{"formula": "LiSb₃O₄Cl₂", "sg": "Amm2", "case": "(1 1 0) facet, 5.6 Å thick film", "xc": "PBEsol+D3", "remark": "doubtful: the cell's symmetry or starting geometry may have kept it from a lower structure", "EA [eV]": 3.03}
{"formula": "Ca₂SiO₄", "sg": "C2/c", "case": "(0 0 1) facet, 5.9 Å thick film", "xc": "HSE06", "EA [eV]": 2.10}
{"formula": "Ba₃IrC₃N₃", "sg": "P6₃/m", "case": "(0001) facet, 11.4 Å thick film", "xc": "PBEsol", "EA [eV]": 1.93}
{"formula": "ordered SrZnGe₀.₅Sn₀.₅", "sg": "P6̄m2", "case": "(112̄0) facet, 8.9 Å thick film", "xc": "PBEsol", "EA [eV]": 3.31}
{"formula": "SnGeO3", "sg": "R-3", "case": "sheet, 2 layers", "xc": "r2SCAN", "EA [eV]": 2.55}
{"formula": "RbPtO₆I", "sg": "P312", "case": "(112̄0) facet, 5.2 Å thick film", "xc": "TM", "EA [eV]": 4.48}
{"formula": "InGa4NAs4", "sg": "Cm", "case": "(010) surface, 7.8 Å film", "xc": "vdW-DF3-opt1", "EA [eV]": 4.21}
{"formula": "ordered In₀.₂Al₀.₈As₀.₈Sb₀.₂", "sg": "R3m", "case": "(112̄0) facet, 4.1 Å thick film", "xc": "r2SCAN", "EA [eV]": 3.59}